Calculated properties

Q: What does SCAN+rVV10 give for Mg₂Cd₄Hg₂AsTe₇ in P1 (pair in the middle configuration) (remark: doubtful: it includes the strain energy of another functional's geometry)?
A: The pairwise interaction energy ΔE_int (positive = repulsive) is -0.022 eV.

Q: What does MACE-MPA-0 (machine-learned potential) give for BaSr₅TiO₈ in P1 (small pair separation)?
A: The pairwise interaction energy ΔE_int (positive = repulsive) is -0.112 eV.

Q: What does HSE06 give for CoNi₆Ge in Cm (small pair separation) (remark: doubtful: it includes the strain energy of another functional's geometry)?
A: The pairwise interaction energy ΔE_int (positive = repulsive) is -0.198 eV.

Task: estimate the HSE06 result for NaSc7C6 in P1 (middle pair) (remark: doubtful: it includes the strain energy of another functional's geometry).
Answer: pairwise interaction energy ΔE_int (positive = repulsive) -0.204 eV

Q: What does HSE06 give for Sc₆Te₅BrS₆ in C2/m (small pair separation) (remark: doubtful: it includes the strain energy of another functional's geometry)?
A: The pairwise interaction energy ΔE_int (positive = repulsive) is -1.371 eV.

Q: What does r2SCAN0 give for ordered Mg₀.₂₅Zn₀.₆₂₅Cd₀.₁₂₅Se in P4̄2m (pair in the middle configuration) (remark: doubtful: it includes the strain energy of another functional's geometry)?
A: The pairwise interaction energy ΔE_int (positive = repulsive) is -0.043 eV.

Q: What does r2SCAN give for Zr₇SnNb₂C₄N₆ in P1 (small pair separation) (remark: doubtful: the reference from which the result counts may be unsound)?
A: The pairwise interaction energy ΔE_int (positive = repulsive) is -0.089 eV.

Q: What does AM05 give for Sn2Si6C2Ge5P in Cm (far pair) (remark: doubtful: it includes the strain energy of another functional's geometry)?
A: The pairwise interaction energy ΔE_int (positive = repulsive) is 0.285 eV.

Q: What does PBEsol give for PdPt₁₁Te₆ in P1 (distant dopant pair) (remark: doubtful: the cells may differ in a second way, such as a distortion that only some of them made, so their differences needn't come from the stated change)?
A: The pairwise interaction energy ΔE_int (positive = repulsive) is -0.007 eV.

Task: estimate the GAM result for Cr₉Li₂Si₁₆ in C2 (pair in the middle configuration) (remark: doubtful: it includes the strain energy of another functional's geometry).
Answer: pairwise interaction energy ΔE_int (positive = repulsive) 0.194 eV

Task: estimate the r2SCAN+D3(BJ)-ATM+SOC result for Ru2Zn11In in C2 (far pair) (remark: doubtful: it includes the strain energy of another functional's geometry).
Answer: pairwise interaction energy ΔE_int (positive = repulsive) -0.030 eV

Task: estimate the HISS result for Pt₄LiCu₁₁ in Ama2 (distant dopant pair) (remark: doubtful: it includes the strain energy of another functional's geometry).
Answer: pairwise interaction energy ΔE_int (positive = repulsive) 0.005 eV

Q: What does r2SCAN give for ScAg5O9 in P1 (close pair)?
A: The pairwise interaction energy ΔE_int (positive = repulsive) is -0.211 eV.

Q: What does r2SCAN+SOC give for Ta₇GeCo₄ in Immm (small pair separation)?
A: The pairwise interaction energy ΔE_int (positive = repulsive) is -0.181 eV.

Task: estimate the PBEsol result for Cs₄Al₄AsTe₇ in P1 (small pair separation).
Answer: pairwise interaction energy ΔE_int (positive = repulsive) -0.812 eV

Q: What does r2SCAN give for In3Zn2Ga10P15 in P1 (close pair) (remark: doubtful)?
A: The pairwise interaction energy ΔE_int (positive = repulsive) is 0.058 eV.

Task: estimate the HISS result for Ta4Nb2Si2C7P in Cm (middle pair) (remark: doubtful: it includes the strain energy of another functional's geometry).
Answer: pairwise interaction energy ΔE_int (positive = repulsive) -2.468 eV

Task: estimate the HSE06 result for Nb₅PdSe₈ in P1 (small pair separation) (remark: doubtful: it includes the strain energy of another functional's geometry).
Answer: pairwise interaction energy ΔE_int (positive = repulsive) 0.252 eV

Task: estimate the TM result for ordered Ga₇.₅Al₄.₅Se₆S₅P in Cm (small pair separation) (remark: doubtful: it includes the strain energy of another functional's geometry).
Answer: pairwise interaction energy ΔE_int (positive = repulsive) -1.009 eV

Q: What does optB88-vdW give for Cd₄Zn₃SeS₆ in C2 (pair in the middle configuration) (remark: doubtful: it includes the strain energy of another functional's geometry)?
A: The pairwise interaction energy ΔE_int (positive = repulsive) is 0.005 eV.

Q: What does PBEsol give for Fe₈NiGa₃ in P1 (small pair separation) (remark: doubtful: the cells may differ in a second way, such as a distortion that only some of them made, so their differences needn't come from the stated change)?
A: The pairwise interaction energy ΔE_int (positive = repulsive) is 0.007 eV.

Q: What does r2SCAN+SOC give for ordered HfTa₂.₅Nb₀.₅C₃ in R3m (pair in the middle configuration) (remark: doubtful: it includes the strain energy of another functional's geometry)?
A: The pairwise interaction energy ΔE_int (positive = repulsive) is 0.083 eV.

Q: What does PET-OMat-S (machine-learned potential) give for FeGe₅N₆O₃ in P1 (small pair separation)?
A: The pairwise interaction energy ΔE_int (positive = repulsive) is 0.430 eV.

Q: What does PET-OMat-S+D3(BJ) (machine-learned potential) give for Hg3Zn12S3As2Se10 in Cm (middle pair)?
A: The pairwise interaction energy ΔE_int (positive = repulsive) is 0.172 eV.